| compound | space group | case | theory | remark | result |
|---|---|---|---|---|---|
| Ta4N3 | I4/mmm | interstitial H, under 1 bar of H2, if no compound forms | PBEsol on rescaled r²SCAN geometries | not checked against measurements; beyond the dilute limit, so only a formal value | log10 of the solubility in H atoms per host atom (100 °C) 2.5; log10 of the solubility in H atoms per host atom (400 °C) -0.3; log10 of the solubility in H atoms per host atom (800 °C) -1.6 |
| Ti<sub>5</sub>Si<sub>3</sub> (pentatitanium trisilicide) | P6<sub>3</sub>/mcm, no. 193 | hydrogen in an interstitial position (H<sub>i</sub>), under 1 bar of H2, if no compound forms | RPBE on rescaled r²SCAN geometries | not checked against measurements; beyond the dilute limit, so only a formal value | log10 of the solubility in H atoms per host atom (100 °C) 1.5; log10 of the solubility in H atoms per host atom (400 °C) -1.0 |